Computed values

| formula | space group | system | experimental value | theory | result |
|---|---|---|---|---|---|
| MnIn2F6 | P-1 | - | - | r2SCAN+rVV10 | ρ_calc 5.44 g/cm3; ΔE vs. competing phases -3 meV atom⁻¹; cohesive energy 4.22 eV/atom |
| AgCuCdSiSe4 | I-4 | - | - | r²SCAN | ρ_calc 5.45 g/cm3; ΔE vs. competing phases 11 meV atom⁻¹; cohesive energy 3.28 eV/atom |
| Ti3GaO (titanium gallium oxide) | Pm-3m | - | - | r2SCAN+rVV10 | ρ_calc 5.57 g/cm3; ΔE vs. competing phases 125 meV atom⁻¹; cohesive energy 5.48 eV/atom; electronic density of states at the Fermi level N(EF) 0.74 per eV per atom |
| AgHg2AlS4 (silver mercury aluminum sulfide) | I-42m | - | - | r²SCAN | ρ_calc 5.87 g/cm3; ΔE vs. competing phases 23 meV atom⁻¹; cohesive energy 2.94 eV/atom |
| Gd2W4O15 (gadolinium tungsten oxide) | P2_1/c | - | - | r²SCAN | ρ_calc 6.24 g/cm3; ΔE vs. competing phases 24 meV atom⁻¹; cohesive energy 6.64 eV/atom |
| Ga3S4 (gallium sulfide) | P-43m | - | - | r2SCAN+rVV10 | ρ_calc 3.64 g/cm3; ΔE vs. competing phases 176 meV atom⁻¹; cohesive energy 3.69 eV/atom; electronic density of states at the Fermi level N(EF) 0.37 per eV per atom |
| AgIn3As2Te2 | P-4m2 | - | - | r²SCAN | ρ_calc 5.71 g/cm3; ΔE vs. competing phases 11 meV atom⁻¹; cohesive energy 2.91 eV/atom |
| MgSeO4 | P2/c | spin-paired calculation | - | r2SCAN+rVV10 | ρ_calc 4.73 g/cm3; cohesive energy 4.10 eV/atom |
| rutile PdO2 | - | - | density = 7.44 g/cm³ (rutile, powder, pycnometric) | r²SCAN | ρ_calc 7.16 g/cm3; ΔE vs. competing phases 47 meV atom⁻¹; cohesive energy 3.66 eV/atom; electronic density of states at the Fermi level N(EF) 0.64 per eV per atom |
| intermetallic MnFeGa | P4/nmm | - | - | r²SCAN | ρ_calc 7.50 g/cm3; ΔE vs. competing phases 57 meV atom⁻¹; cohesive energy 3.69 eV/atom; electronic density of states at the Fermi level N(EF) 0.35 per eV per atom |
| Tm4PdTl | F-43m | - | - | r²SCAN | ρ_calc 10.64 g/cm3; ΔE vs. competing phases -8 meV atom⁻¹; electronic density of states at the Fermi level N(EF) 0.94 per eV per atom |
| NiRhGe (nickel rhodium germanide) | Pnma | - | - | r2SCAN+rVV10 | ρ_calc 10.23 g/cm3; ΔE vs. competing phases -22 meV atom⁻¹; cohesive energy 5.37 eV/atom; electronic density of states at the Fermi level N(EF) 0.67 per eV per atom |